Simulation summary

Formula  Space group  Case  Method  Defect formation enthalpy ΔH$_f$ [eV]
hexagonal In$_3$Hf$_5$  P6$_3$/mcm, #193  neutral hafnium vacancy (V$_{\mathrm{Hf}}$) (8-fold site), In-rich environment, 32 atoms per supercell  PET-OMat-S (machine-learned potential)  1.4